Calculated properties

We ran transition-state theory on r²SCAN+rVV10 on the reaction O-H* + Al(iBu)3 → O-Al(iBu)2* + isobutane (Al(iBu)3 = triisobutylaluminium) at a full inhibitor layer of (dimethylamino)trimethylsilane (bound by SiMe3(NMe2) + H* → SiC3H9* + C2H7N; 2.8 per nm²) on amorphous SiO2 with 4.1 OH per nm² (1.45 nm² cell, gas at 10 Pa) (remark: not checked against measurements; one patch of a glass that a learned potential made; the slab has a lower form; with estimated vibrations) and found that its base-10 logarithm of the per-site net rate in s⁻¹ at 150 °C, assuming no competing reactions is -15.4, its base-10 logarithm of the per-site net rate in s⁻¹ at 250 °C, assuming no competing reactions is -13.2 and its base-10 logarithm of the per-site net rate in s⁻¹ at 350 °C, assuming no competing reactions is -11.7. We ran r²SCAN+rVV10 on the reaction Ru(EtCp)(dmpd) → C14H19Ru* + H* (by C-H scission; Ru(EtCp)(dmpd) = (2,4-dimethylpentadienyl)(ethylcyclopentadienyl)ruthenium) at a full inhibitor layer of ethanol (bound by EtOH → C2H5O* + ½ H2; 5.7 per nm²), less one molecule per cell, on Ru(0001) (clean surface) (1.57 nm² cell) (remark: not checked against measurements; the inhibitors move aside, over an unknown barrier) and found that its energy of the transition state with respect to the separated reactants is 0.71 eV, its transition-state energy relative to the adsorbed state is 1.36 eV, its shift of the transition-state energy by the inhibitor, inhibited less uninhibited surface, each at its best site is 2.36 eV and its ΔE, separated reactants → adsorbed products is -0.21 eV.